First-principles data

Crystal & Space group & System & Theory & Result \\
\hline
Mg5Ni2O8 & I4/mmm, tetragonal & - & r2SCAN+U & average volume per atom 10 Å³ per atom \\
MgNiZrO4 & P2 & - & r2SCAN+U & density 5.25 g cm⁻³; energy above the lowest-energy combination of other phases 38 meV per atom \\
BiCuVO6 & P-1, triclinic & - & r2SCAN+rVV10 & largest atomic magnetic moment 0.79 μ_B; net magnetization 0.00 T; lowest energy among non-FM spin configurations, referenced to FM -13 meV per magnetic atom \\
half-Heusler titanium nickel stannide & F-43m, cubic & - & DFT (r2SCAN) & magnetic moment per atom 0.0 μB per atom \\
MnZrSe3 & R-3, rhombohedral & - & r2SCAN+rVV10 & magnetic moment per atom 0.0 μB per atom \\
MgMn2MoO6 & P-1, triclinic & - & r2SCAN+U & average volume per atom 11 Å³ per atom \\
RbVP2O7 & P21/c & - & r2SCAN+U & bulk elastic modulus 61 GPa \\
ScGaO & P21/c & - & DFT (r2SCAN) & formation energy -2.3 eV/atom \\
Cd6TeSe5 & Pmm2, orthorhombic & reaction: release_Se & the RPA on a reaction (on r2SCAN's orbitals) & energy cost of releasing solid selenium (RPA) 1.45 eV per Se atom \\
CuFeVO5 & C2/c, monoclinic & - & DFT (r2SCAN) & largest atomic magnetic moment 3.84 μ_B; net magnetization 0.00 T; lowest energy among non-FM spin configurations, referenced to FM -95 meV per magnetic atom \\
GaRuO3 & P2/c & - & DFT (r2SCAN) & average volume per atom 10 Å³ per atom \\
Cu4(SO4)Se & P2_13, cubic & - & r2SCAN+rVV10 & average volume per atom 14 Å³ per atom \\